Relaxed structures from a DFT study of atomic H adsorbed on Mo(110) precovered with 5.3 I per nm²

They can include metastable forms and reference structures, such as a clean host or a free molecule. Learned potentials proposed many of the starting structures, and made any amorphous part.

A slab (HI6Mo64), relaxed in rev-vdW-DF2 with the first 32 atoms held:
71
Lattice="10.9074 0 0 -3.6358 10.2836 0 0 0 22.5" pbc="T T F"
Mo 0 0 6
Mo 2.727 0 6
Mo 5.454 0 6
Mo 8.181 0 6
Mo -0.909 2.571 6
Mo 1.818 2.571 6
Mo 4.545 2.571 6
Mo 7.272 2.571 6
Mo -1.818 5.142 6
Mo 0.909 5.142 6
Mo 3.636 5.142 6
Mo 6.363 5.142 6
Mo -2.727 7.713 6
Mo 0 7.713 6
Mo 2.727 7.713 6
Mo 5.454 7.713 6
Mo 0.909 1.285 8.226
Mo 3.636 1.285 8.226
Mo 6.363 1.285 8.226
Mo 9.089 1.285 8.226
Mo 0 3.856 8.226
Mo 2.727 3.856 8.226
Mo 5.454 3.856 8.226
Mo 8.181 3.856 8.226
Mo -0.909 6.427 8.226
Mo 1.818 6.427 8.226
Mo 4.545 6.427 8.226
Mo 7.272 6.427 8.226
Mo -1.818 8.998 8.226
Mo 0.909 8.998 8.226
Mo 3.636 8.998 8.226
Mo 6.363 8.998 8.226
Mo 0.004 0.011 10.445
Mo 7.277 2.584 10.442
Mo 3.627 5.134 10.445
Mo -0.011 7.703 10.442
Mo 2.738 7.718 10.441
Mo 4.544 10.271 10.441
Mo 5.452 0.001 10.473
Mo -0.903 2.567 10.476
Mo 1.82 2.57 10.479
Mo 4.549 2.572 10.467
Mo -1.81 5.136 10.5
Mo 0.914 5.137 10.477
Mo 6.377 5.15 10.455
Mo 5.451 7.715 10.461
Mo 8.178 7.697 10.455
Mo -0.908 10.28 10.467
Mo 0.877 1.29 12.647
Mo 6.358 1.262 12.588
Mo 9.126 1.256 12.608
Mo 5.507 3.799 12.624
Mo 2.713 3.884 12.647
Mo 1.857 6.403 12.609
Mo 4.504 6.453 12.587
Mo -1.746 8.967 12.624
Mo 0.929 9.009 12.588
Mo 6.325 9.028 12.587
Mo 3.605 1.306 12.682
Mo 0.086 3.795 12.704
Mo 8.087 3.86 12.681
Mo 7.293 6.412 12.655
Mo -0.945 6.514 12.681
Mo 3.664 8.978 12.655
H 8.555 5.52 13.733
I 5.878 7.412 14.921
I 1.853 0.147 15.021
I 9.212 2.701 14.993
I 4.116 3.347 15.022
I 0.523 5.832 14.992
I 2.346 9.909 14.951

A slab (HI6Mo64), relaxed in rev-vdW-DF2 with the first 32 atoms held:
71
Lattice="10.9074 0 0 -3.6358 10.2836 0 0 0 22.5" pbc="T T F"
Mo 0 0 6
Mo 2.727 0 6
Mo 5.454 0 6
Mo 8.181 0 6
Mo -0.909 2.571 6
Mo 1.818 2.571 6
Mo 4.545 2.571 6
Mo 7.272 2.571 6
Mo -1.818 5.142 6
Mo 0.909 5.142 6
Mo 3.636 5.142 6
Mo 6.363 5.142 6
Mo -2.727 7.713 6
Mo 0 7.713 6
Mo 2.727 7.713 6
Mo 5.454 7.713 6
Mo 0.909 1.285 8.226
Mo 3.636 1.285 8.226
Mo 6.363 1.285 8.226
Mo 9.089 1.285 8.226
Mo 0 3.856 8.226
Mo 2.727 3.856 8.226
Mo 5.454 3.856 8.226
Mo 8.181 3.856 8.226
Mo -0.909 6.427 8.226
Mo 1.818 6.427 8.226
Mo 4.545 6.427 8.226
Mo 7.272 6.427 8.226
Mo -1.818 8.998 8.226
Mo 0.909 8.998 8.226
Mo 3.636 8.998 8.226
Mo 6.363 8.998 8.226
Mo 5.464 0.006 10.443
Mo 1.815 2.557 10.446
Mo 0.908 5.156 10.447
Mo 6.369 5.153 10.441
Mo 2.715 7.707 10.44
Mo -0.917 10.276 10.442
Mo 8.176 -0.001 10.466
Mo 10.897 0.003 10.489
Mo 4.546 2.57 10.464
Mo 7.277 2.553 10.453
Mo 9.993 2.577 10.468
Mo -1.813 5.14 10.475
Mo 3.64 5.139 10.463
Mo -2.725 7.715 10.495
Mo -0.001 7.713 10.477
Mo 5.464 7.721 10.457
Mo 1.022 1.24 12.647
Mo 3.613 1.338 12.608
Mo 6.409 1.263 12.641
Mo 5.471 3.82 12.596
Mo -0.001 3.852 12.617
Mo 2.713 3.902 12.604
Mo 8.182 3.865 12.618
Mo 1.783 6.449 12.637
Mo 4.574 6.362 12.613
Mo 0.951 8.976 12.604
Mo 3.583 9.009 12.592
Mo 9.062 1.338 12.704
Mo -0.84 6.351 12.688
Mo 7.173 6.431 12.677
Mo 6.38 8.97 12.658
Mo -1.854 9.073 12.688
H 7.649 8.091 13.733
I 5.076 2.135 14.949
I -0.024 2.324 14.98
I 8.219 5.31 15.019
I 3.083 5.602 14.962
I -0.369 8.381 14.99
I 4.867 9.683 14.968

A slab (HI6Mo64), relaxed in rev-vdW-DF2 with the first 32 atoms held:
71
Lattice="10.9074 0 0 -3.6358 10.2836 0 0 0 22.5" pbc="T T F"
Mo 0 0 6
Mo 2.727 0 6
Mo 5.454 0 6
Mo 8.181 0 6
Mo -0.909 2.571 6
Mo 1.818 2.571 6
Mo 4.545 2.571 6
Mo 7.272 2.571 6
Mo -1.818 5.142 6
Mo 0.909 5.142 6
Mo 3.636 5.142 6
Mo 6.363 5.142 6
Mo -2.727 7.713 6
Mo 0 7.713 6
Mo 2.727 7.713 6
Mo 5.454 7.713 6
Mo 0.909 1.285 8.226
Mo 3.636 1.285 8.226
Mo 6.363 1.285 8.226
Mo 9.089 1.285 8.226
Mo 0 3.856 8.226
Mo 2.727 3.856 8.226
Mo 5.454 3.856 8.226
Mo 8.181 3.856 8.226
Mo -0.909 6.427 8.226
Mo 1.818 6.427 8.226
Mo 4.545 6.427 8.226
Mo 7.272 6.427 8.226
Mo -1.818 8.998 8.226
Mo 0.909 8.998 8.226
Mo 3.636 8.998 8.226
Mo 6.363 8.998 8.226
Mo 0.002 0.013 10.442
Mo 1.807 2.566 10.437
Mo 7.275 2.584 10.442
Mo -0.003 7.702 10.449
Mo 4.54 10.272 10.441
Mo -0.907 2.573 10.473
Mo 4.559 2.579 10.451
Mo 0.914 5.148 10.462
Mo 3.625 5.149 10.474
Mo 9.076 5.138 10.477
Mo 6.352 5.151 10.496
Mo 2.74 7.71 10.468
Mo 5.452 7.72 10.465
Mo 8.176 7.697 10.457
Mo -0.905 10.281 10.463
Mo 1.819 10.279 10.47
Mo 0.885 1.291 12.643
Mo 3.592 1.283 12.594
Mo 6.312 1.307 12.619
Mo 9.118 1.264 12.596
Mo 0.07 3.795 12.61
Mo 2.691 3.87 12.612
Mo -1.762 9.001 12.599
Mo 0.955 9 12.612
Mo 3.678 8.972 12.647
Mo 6.331 9.042 12.595
Mo 5.532 3.767 12.653
Mo 8.108 3.872 12.693
Mo 1.806 6.41 12.658
Mo 4.485 6.449 12.71
Mo 7.311 6.423 12.655
Mo -0.921 6.506 12.672
H 8.573 5.533 13.73
I 9.475 2.812 14.942
I 2.147 0.345 14.961
I 4.103 4.439 14.961
I 6.157 7.603 14.972
I 2.496 10.009 14.967
I 0.447 6.477 15.13

A slab (HI6Mo64), relaxed in rev-vdW-DF2 with the first 32 atoms held:
71
Lattice="10.9074 0 0 -3.6358 10.2836 0 0 0 22.5" pbc="T T F"
Mo 0 0 6
Mo 2.727 0 6
Mo 5.454 0 6
Mo 8.181 0 6
Mo -0.909 2.571 6
Mo 1.818 2.571 6
Mo 4.545 2.571 6
Mo 7.272 2.571 6
Mo -1.818 5.142 6
Mo 0.909 5.142 6
Mo 3.636 5.142 6
Mo 6.363 5.142 6
Mo -2.727 7.713 6
Mo 0 7.713 6
Mo 2.727 7.713 6
Mo 5.454 7.713 6
Mo 0.909 1.285 8.226
Mo 3.636 1.285 8.226
Mo 6.363 1.285 8.226
Mo 9.089 1.285 8.226
Mo 0 3.856 8.226
Mo 2.727 3.856 8.226
Mo 5.454 3.856 8.226
Mo 8.181 3.856 8.226
Mo -0.909 6.427 8.226
Mo 1.818 6.427 8.226
Mo 4.545 6.427 8.226
Mo 7.272 6.427 8.226
Mo -1.818 8.998 8.226
Mo 0.909 8.998 8.226
Mo 3.636 8.998 8.226
Mo 6.363 8.998 8.226
Mo 7.278 2.588 10.44
Mo 3.622 5.137 10.445
Mo -0.012 7.704 10.449
Mo 4.543 10.269 10.437
Mo 0.005 0.012 10.454
Mo -0.897 2.571 10.478
Mo 1.822 2.577 10.457
Mo 4.548 2.564 10.473
Mo 6.373 5.149 10.461
Mo 9.084 5.137 10.487
Mo 0.913 5.15 10.466
Mo 2.732 7.715 10.459
Mo 5.45 7.715 10.464
Mo 8.176 7.696 10.46
Mo -0.913 10.274 10.455
Mo 1.819 10.279 10.473
Mo 3.624 1.34 12.632
Mo 6.388 1.27 12.595
Mo 9.108 1.272 12.605
Mo 0.066 3.766 12.63
Mo 5.503 3.8 12.627
Mo 2.665 3.902 12.646
Mo 1.857 6.383 12.646
Mo 4.493 6.446 12.594
Mo -1.743 8.979 12.637
Mo 0.909 9.041 12.598
Mo 6.316 9.027 12.589
Mo 0.904 1.254 12.656
Mo 8.093 3.869 12.69
Mo 7.293 6.416 12.659
Mo -0.932 6.508 12.678
Mo 3.667 8.982 12.664
H 8.564 5.536 13.736
I 9.423 2.809 14.95
I 5.843 7.386 14.921
I 2.363 9.968 14.95
I 4.012 3.196 14.976
I 0.507 6.357 15.101
I -2.057 10.255 15.102
